r2SCAN + T-matrix run on diamond (carbon), interstitial Mo atom (Mo_i), charge-neutral (remark: not checked against measurements) finished: lowest-lying phonon scattering resonance frequency, phase-shift derived, sharp or broad = 7.2 THz
r2SCAN+rVV10 run on single Li adatom on free-standing pristine graphene under 2% biaxial tensile strain, transition state for permeation through the layer (remark: the spin state depends on the k-mesh) finished: Hirshfeld spin moment of Li = 0.00 μB, total magnetic moment = 0.0 μB
HSE06 on r2SCAN geometries run on amorphous oxide of Ga and Zn in the atomic ratio 1:1, O atom (of a hydroxyl; neighbours Ga at 1.88 Å (which has 5 O), Zn at 2.12 Å (4 O); H at 0.970 Å; 0.97 Å from the defect) at interstitial H (charge +1; as a hydroxyl; nearest metals Ga at 2.4 Å, Zn at 2.7 Å, Ga at 2.8 Å, Zn at 2.8 Å and Ga at 3.4 Å) (remark: such values missed their lab check; a learned potential made the glass; the sign means little, as η is near 1) finished: ¹⁷O quadrupole coupling constant (C_Q) = 6.98 MHz, asymmetry parameter of the nuclear quadrupole interaction = 0.95
rev-vdW-DF2//r2SCAN+rVV10 run on α-quartz SiO2(10-10) surface with 7.6 vicinal Si-OH groups per nm², etch step (*O)SiF3 + HCl(g) → *OH + SiClF3(g) (HCl breaking the last Si-O back bond; once the site has reacted with 2 HF), simulation box with 1.31 nm² in-plane area (remark: not checked against measurements) finished: adsorption energy of the pre-reaction complex (negative if exothermic) = -0.39 eV, overall reaction energy (isolated reactants to isolated products) = 0.20 eV, reaction energy before product desorption (relative to isolated reactants) = -0.02 eV, energy required to desorb the volatile reaction product = 0.22 eV